C_Si–H complex near the SiO2/4H-SiC(11-20) interface, 2.3 Å into the 4H-SiC from interface 1 by r2SCAN meta-GGA (remark: one site in one model; the same calculation in HSE06 missed its lab check) -> trap energy E_T − E_V for the 0/-1 transition, with E_V of 4H-SiC 2.36 eV